TASK run on V_N near the interfaces of SiO2 on polar-terminated GaN, 5.9 Å into the GaN from its (000-1) nitrogen-face interface with SiO2 (interface 2) (remark: one site in one model; one charge is only metastable; the same calculation in HSE06 missed its lab check) finished: transition level above valence band of GaN (+2/+1) = -0.11 eV
r2SCAN run on Fe on Ga's site with added H near the interface of Si3N4 on the polar faces of GaN, 3.2 Å into the GaN from its (0001) gallium-face interface with Si3N4 (interface 1) (remark: one site in one model; its depth differs with its charge; not checked against measurements) finished: transition level above valence band of GaN (+1/0) = 0.91 eV